Calculated properties

(101)-oriented alpha-cristobalite SiO2 with 4.9 Q3 Si-OH surface sites per nm², band of the O-H stretch of OH bonded to Si (one mode per cell) at the reacting site before the step In-O-H* + HfCl4 → In-O-HfCl3* + HCl (earlier: InMe3 binds at O-H and loses Me as CH4, then H2O replaces the grafted group's Me with OH, releasing CH4 (twice)), cell area 1.6 nm² | r²SCAN+rVV10 | average bond length for the stretching mode: 0.962 Å | longitudinal interatomic force constant (Cartesian IFC) of the bond: 49.7 eV/Å²
β-Si3N4(0001) with 6.0 NH2 and 6.0 NH per nm², band of the Si-N stretch of NH2 bonded to Si (mixed with the motion of the slab's own bonds; one mode per cell) at the reacting site after the step N-HfCl2(NH2)* + NH3 → N-HfCl(NH2)2* + HCl (earlier: HfCl4 binds at N-H and loses Cl as HCl, then NH3 replaces the grafted group's Cl with NH2, releasing HCl), 1.5 nm² cell | r²SCAN+rVV10 (remark: the product may have lower forms) | average bond length for the stretching mode: 1.734 Å | longitudinal interatomic force constant (Cartesian IFC) of the bond: 18.8 eV/Å²
amorphous InGaZnO4 with 6.9 OH/nm², band of the Zn-C stretch of CH2 bonded to C and Zn (mixed with the Ga-O stretch of O bonded to Ga, In and Zn; one mode per cell) at the reacting site after the step O-H* + ZnEt2 → O-ZnEt* + C2H6, cell area 1.2 nm² | PBEsol (remark: one small patch, and a learned potential made the glass; the product may have lower forms) | average bond length for the stretching mode: 1.922 Å
adsorbate-free Mo(110), band of the antisymmetric W-F stretch of F bonded to Mo and W (2 modes per cell) at the reacting site before the step WF5* → WF4* + F* (earlier: WF6 dissociates at its bond to F), cell area 1.1 nm² | r²SCAN+rVV10 | average bond length for the stretching mode: 1.976 Å | longitudinal interatomic force constant (Cartesian IFC) of the bond: 12.9 eV/Å²
hydroxyl-covered α-Al2O3(1-102) with terminal OH at 4.1/nm² and bridge-bonded OH at 4.1/nm², band of the antisymmetric Si-C stretch of CH3 bonded to Si (mixed with the rock of CH3 bonded to Si; one mode per cell) at the reacting site after the step O-H* + SiMe3(NMe2) → O-SiMe3* + HNMe2, cell area 1.2 nm² | r²SCAN+rVV10 (remark: the product may have lower forms) | average bond length for the stretching mode: 1.867 Å | longitudinal interatomic force constant (Cartesian IFC) of the bond: 14.8 eV/Å² | relative contribution of the named vibration to the band: 53 %
adsorbate-free Ru(0001), band of the C-C stretch of CH3 bonded to C (one mode per cell) at the reacting site before the step Et* → CH2=CH2* + H* (earlier: Et is adsorbed alone), cell area 1.0 nm² | PBEsol | average bond length for the stretching mode: 1.534 Å
adsorbate-free Ir(111), band of the Ir-C stretch of CH3 bonded to Ir (one mode per cell) at the reacting site after the step GaMe3 → GaMe2* + Me*, cell area 1.0 nm² | rev-vdW-DF2 (remark: the product may have lower forms) | average bond length for the stretching mode: 2.129 Å
bare Ge(100), with buckled dimers (p(2×2)), band of the symmetric N-C stretch of CH3 bonded to N (one mode per cell) at the reacting site after the step SiMe3(NMe2) → SiMe3* + NMe2*, 1.3 nm² cell | rev-vdW-DF2 (remark: the product may have lower forms) | average bond length for the stretching mode: 1.454 Å